DFT results

Calculations on Ce₂H₄S (space group R3̄m, rhombohedral) with r2SCAN yield a magnetization M of 0.3 μ_B/atom.